Ca3Zn3Sc2S9 (C2/c); r2SCAN; total magnetic moment per atom 0.00 μB per atom
Ba2O3 (P4/nmm, #129); r2SCAN; formation energy -2.34 eV/atom
Ag2Ca2SiO5 (P4/nbm, #125); r2SCAN; calculated Eg 0.00 eV
PNF2 (Cmc21, #36); HSE06; calculated Eg 7.66 eV
ReTi5Ba2O14 (R-3m, #166); r2SCAN+U; magnetisation with non-collinear order allowed 0.00 T; net magnetization per magnetic atom after relaxation of the spin directions 0.00 Bohr magnetons
TiRuTeO7 (C2221); r2SCAN+rVV10; V/N 10.7 Å³ per atom
Sn2NiO5 (Pm, #6); r2SCAN+U+rVV10; calculated Eg 0.62 eV
InTiSrSi2 (P4/mbm, #127); r2SCAN; formation energy -0.36 eV/atom
K3Ti4C8N16 (P-3m1, #164); r2SCAN; bulk modulus 66 GPa
ScFeSe3 (P-6m2, #187); r2SCAN+rVV10; calculated Eg 0.00 eV
ZnMn3O4 (P-43m); r2SCAN+U, by a search for non-collinear orders; total magnetic moment allowing for noncollinear order 0.00 μB per formula unit
Bi10PdCoLa13Te3 (R3, #146); r2SCAN (remark: the magnetic order is undecided); maximum local magnetic moment 1.60 Bohr magnetons; magnetisation μ0M 0.00 T; absolute value of the spin polarization at EF 0.00 %; energy by which FM order is favored over the best competing order -3 meV per magnetic atom
WCrF6 (P21/m, #11); r2SCAN+U; bulk modulus 35 GPa
AlIBr2 (P3112, #151); HSE06; calculated Eg (direct) 2.24 eV; calculated band gap including spin-orbit coupling 2.15 eV
AlFe4GeO8 (P21, #4); r2SCAN; maximum local magnetic moment 3.62 Bohr magnetons; magnetisation μ0M 1.38 T; energy by which FM order is favored over the best competing order 9.6 meV per magnetic atom
SnGe7P16 (Pm); r2SCAN; mass density 3.36 g cm⁻³; E_coh 3.52 eV/atom